The (0001) face of Ni2Se3 (space group No. 167) (thickness t = 5.2 Å) was studied in DFT (PBEsol), where its work function equals 5.4 eV.